With LDA, we obtain for a neutral nickel-site vacancy (8-fold site) in Sn2Zn3Ni2 (P6_3/mmc, no. 194) (42-atom host supercell) a density of states within about 0.4 eV of the Fermi level of 0.315 states/eV per atom.

With PBEsol, we obtain for a tantalum substitutional on hafnium (site 1 of 2) in VZrHf2Se8 (P2/m, no. 10) (substitution level 1/4) a density of states within about 0.4 eV of the Fermi level of 0.289 states/eV per atom, a spin polarisation near the Fermi level of 61.04 %, a net spin moment of the cell of 3.006 μB and a largest spin moment on one atom of 1.919 μB.

With HSE06, we obtain for a neutral interstitial oxygen atom in TaTi5C5 (P-1, no. 2) (33-atom host supercell) a density of states within about 0.4 eV of the Fermi level of 0.247 states/eV per atom.

With N12, we obtain for an yttrium substitutional on lanthanum in AlRu2LaO6 (Pmn2_1, no. 31) (substitution level 1/4) a density of states within about 0.4 eV of the Fermi level of 0.642 states/eV per atom.

With v2-sregTM, we obtain for a neutral gold-on-palladium antisite defect in AuPdO2 (P6_3/mmc, no. 194) (32-atom host supercell) a density of states within about 0.4 eV of the Fermi level of 0.548 states/eV per atom.

Calculations on a bismuth substitutional on palladium (9-fold site) in Pd3S (Cmcm, no. 63) (substitution level 1/24) with WC yield a density of states within about 0.4 eV of the Fermi level of 0.550 states/eV per atom.

Calculations on Sc6BiSb3Te2 (C2) with SOGGA yield a density of states within about 0.4 eV of the Fermi level of 0.458 states/eV per atom.

With AM05, we obtain for a molybdenum substitutional on tantalum (site 1 of 2) in TaTiC (R3m, no. 160) (substitution level 1/8) a density of states within about 0.4 eV of the Fermi level of 0.695 states/eV per atom.

With TPSS, we obtain for a neutral interstitial hydrogen atom in AlCu3 (P6_3/mmc, no. 194) (24-atom host supercell) a density of states within about 0.4 eV of the Fermi level of 0.286 states/eV per atom.

With HSE06, we obtain for a neutral Si vacancy (site 5 of 7) in Si7C4Ge3 (P1) (28-atom cell) a density of states within about 0.4 eV of the Fermi level of 0.118 states/eV per atom.

With r2SCAN+SOC, we obtain for a neutral niobium-site vacancy in WNbSi3C5 (P3m1, no. 156) (40-atom host supercell) a density of states within about 0.4 eV of the Fermi level of 0.229 states/eV per atom.

Calculations on ZnSr2La2 (Fmmm, no. 69) with PBEsol yield a density of states within about 0.4 eV of the Fermi level of 1.330 states/eV per atom.

With HSE06, we obtain for a neutral Zr vacancy (8-fold site) in Zr3Pd4Sb4 (P1) (33-atom cell) a density of states within about 0.4 eV of the Fermi level of 0.326 states/eV per atom.

Calculations on an aluminum substitutional on gallium in GaPd2MgSr (I-4m2, no. 119) (substitution level 1/5) with MS-B86bl yield a density of states within about 0.4 eV of the Fermi level of 0.441 states/eV per atom.

Calculations on a neutral interstitial helium atom in barium cuprate (BaCuO2) (P3_121, no. 152) (36-atom host supercell) with r²SCAN yield a density of states within about 0.4 eV of the Fermi level of 0.496 states/eV per atom.

With rMS-RPBEl, we obtain for an indium substitutional on gallium (site 3 of 3) in Ga4Pt3IrLa2 (C222, no. 21) (substitution level 1/12) a density of states within about 0.4 eV of the Fermi level of 0.563 states/eV per atom.